NbHfSi2As2 (space group P4mm)
functional: rev-vdW-DF2
mean atomic volume: 17.1 Å³ per atom

ZnHgMg4Te6 (space group P3m1)
functional: optB88-vdW
computed bandgap energy: 0.65 eV

half-Heusler BiCoHf
functional: PBEsol
mean atomic volume: 19.1 Å³ per atom

delta′-niobium mononitride, +1% biaxial strain in the (11-20) plane, other dimensions held
functional: PBEsol
frequency of the lowest Γ-point optical mode (negative values denote imaginary frequencies): 168.1 1/cm

lead(IV) sulfide (PbS2) (space group I4/mcm), +2.4% uniaxial strain along [100]
functional: PBEsol
mean atomic volume: 23.0 Å³ per atom

Hf3Ge3N8 (space group R-3m)
functional: PBE0
computed lowest direct band-gap energy E_dir: 3.440 eV

La2AgC3O9F (space group P-6m2)
functional: r2SCAN
remark: doubtful
hole effective mass (harmonic mean over directions): 2.005 m₀

VTi3Zr2O2 (space group Imm2), -1.2% uniaxial strain along [010]
functional: r2SCAN+D3(BJ)+SOC
average DOS within approximately ±0.2 eV of the Fermi level: 0.578 states/eV per atom
E_strained − E_unstrained: 1.699 meV per atom
uniaxial stress σ (positive in tension): -3.070 GPa

GaNiY (space group P6_3/mmc)
functional: HSE06
remark: doubtful
average DOS within approximately ±0.2 eV of the Fermi level: 0.560 states/eV per atom

TaHf3CN3 (space group P3m1)
functional: PBEsol
ΔEf: -1.44 eV atom⁻¹

Ga2AgSc3 (space group P4/mmm)
functional: optB88-vdW
remark: doubtful: it includes the strain energy of another functional's geometry
ΔEf: -0.52 eV atom⁻¹

NbZr3Hf2N6 (space group P-62m)
functional: PBEsol+SOC
computed bandgap energy: 0.00 eV

CuZn2Ga (space group Pmm2)
functional: PET-OMAD-S (machine-learned potential)
frequency of the lowest Γ-point optical mode (negative values denote imaginary frequencies): 74.63 1/cm

W3Ta2Ti (space group Cmm2)
functional: LDA
average DOS within approximately ±0.2 eV of the Fermi level: 0.951 states/eV per atom

La2Zn (space group Cmcm)
functional: PET-MAD-S 1.6 (machine-learned potential)
remark: doubtful: it relaxed to a cell whose proportions differ from the given one's by over 8%
mean atomic volume: 29.4 Å³ per atom

palladium monotelluride (PdTe) (space group Cmcm)
functional: r2SCAN
average DOS within approximately ±0.4 eV of the Fermi level: 0.507 states/eV per atom